r2SCAN+rVV10 with HSE06 band edges gives Pm-3m PdCu3(110) on F-43m CuI(110) (remark: this method failed a lab check: a barrier's change between two metals on one substrate) a Schottky barrier to the conduction band of 1.96 eV and a Schottky barrier to the valence band of 0.600 eV.
vdW-DF-cx predicts that TaMg₂N₂ in P-3m1, no. 164 has a ΔH_f of -0.9 eV per atom.
r2SCAN+rVV10 gives Pnma SnS (100)/Fd-3m Si (110), lattice match 2 an ideal work of separation (W_sep) of 0.923 J/m^2, a shortest interfacial contact distance of 2.17 Å and an interfacial dipole shift of -0.902 eV.
r2SCAN gives TiTa3 in Immm a density of 13.76 g/cm³, an energy relative to competing phases of 66 meV atom⁻¹, a cohesive energy of 7.08 eV per atom and an electronic DOS g(E_F) of 1.47 per eV per atom.